In3GaAsPSb2 (Cm) by r2SCAN+SOC → energy of mixing from In3GaAs2Sb2 and In3GaP2Sb2 in the Cm structure -0.754 meV/atom